First-principles data

Calculations on ordered In0.625Ga0.375As (space group R3m, rhombohedral) (lattice fixed to that of In5Ga3P8) with BEEF-vdW yield a calculated energy gap of 0.18 eV.
With PET-OMat-S (machine-learned potential), we obtain for CaYCuSe3 (space group Cmcm, orthorhombic) a lowest q = 0 optical phonon frequency ν_opt (minus sign if imaginary) of 49.38 cm-1.
With PET-OMat-S (machine-learned potential), we obtain for ordered AlAs0.8Sb0.2 (space group I-4m2, tetragonal) an atomic volume of 24.8 A^3/atom.
With HSE06, we obtain for CaPbTe2 (space group Cmmm, orthorhombic) a crystal density of 6.196 g/cm^3, an average nearest-neighbor distance of 3.227 Å and a Pb–neighbour distance averaged over the 6 closest atoms of 3.229 Å.